Calculated properties

formula & system & theory & remark & log10 uptake rate on Ru(0001) minus log10 uptake rate on SiO2 at 150 °C & log10 uptake rate on Ru(0001) minus log10 uptake rate on SiO2 at 250 °C \\
\hline
bare Ru(0001) versus amorphous SiO2 with 4.1 OH per nm² & initial uptake of tricarbonyl(trimethylenemethane)ruthenium after the inhibitor butylphosphonic acid (100 Pa; a full layer wherever it stays), precursor at 10 Pa & transition-state theory on rev-vdW-DF2//r²SCAN+rVV10 (no better than guessing on published processes) & this method missed its lab check on sticking probabilities; first steps on ideal surfaces, not a film's selectivity; one patch of a glass that a learned potential made; the reference surface relaxed to a lower form; the slab has a lower form; this approach missed its lab check on selectivity; uptake on Ru(0001) is rough; uptake on SiO2 may be too high & -48.8 & -39.4 \\